First-principles data

gamma-titanium monoaluminide, at a pressure of 6 GPa by PBE => volume 15 Å³ per atom
tetragonal CN2Ta4 [I4/mmm, tetragonal] by vdW-DF-cx (remark: doubtful: it includes the strain energy of another functional's geometry) => enthalpy of formation -1.1 eV atom⁻¹
Hf3TiC4 [Cmmm] by LDA => volume 11 Å³ per atom
plumbous iodide, two-dimensional crystal, ε_biax = -1% in plane by CHGNet 0.3.0 (machine-learned potential) => softest optical mode frequency at q = 0 (negative if unstable) 23.56 cm-1
ordered W0.5Mo0.5Se2, two-dimensional crystal, ε_biax = +3% in plane by RPBE => conduction band minimum below the vacuum level 3.9 eV
La2CH2 [I-4m2], at 6 GPa by LAK => calculated electronic band gap 0.0 eV
cubic GaMnOsPt [F-43m, cubic] by PBE (remark: not the ground state) => density of states within about 0.2 eV of the Fermi energy 0.625 states/eV per atom, Fermi-surface average of v_F 2.518 10⁵ m/s, spin polarization near the Fermi level 84.26 %, highest spin moment of any atom 3.406 μB
CuPt-ordered GaAlAs2 [R3m], at 0.5 GPa by MACE-MPA-0 (machine-learned potential) => volume 23 Å³ per atom
Cu5NiSn2 [Amm2] by MS2 => density of states within about 0.2 eV of the Fermi energy 0.393 states/eV per atom
α-GeTe [R3m], -0.8% biaxial strain in the (11-20) plane by CHGNet 0.3.0 (machine-learned potential) => strain energy per atom 0.234 meV atom⁻¹, mean in-plane normal stress in the tension-positive convention -0.139 GPa
orthorhombic CuRh [Cmmm, orthorhombic] by MACE-MPA-0 (machine-learned potential) (remark: without LO-TO splitting) => top zone-centre optical mode 220 cm-1
orthorhombic FeGe2Mn5 [Amm2, orthorhombic] by SevenNet-0 (machine-learned potential) => enthalpy of formation -0.1 eV atom⁻¹
TiMo [R-3m] by LDA => density of states within about 0.2 eV of the Fermi energy 1.165 states/eV per atom, total energy with respect to the Cmme structure 183.6 meV atom⁻¹
gallium monosulfide, two-dimensional crystal by r²SCAN => average nearest-neighbour interatomic distance 2.333 Å, thickness between the outermost atoms 4.585 Å, a-axis lattice constant 3.589 Å, mean bond length between the S site and its 3 nearest neighbours 2.333 Å
tetragonal diiron arsenide [P4/nmm, tetragonal], NM calculation by LDA => density of states within about 0.2 eV of the Fermi energy 2.047 states/eV per atom
orthorhombic FeNa3O4Rb2 [Ibam, orthorhombic] by r²SCAN => net magnetization 0.0 Bohr magnetons per atom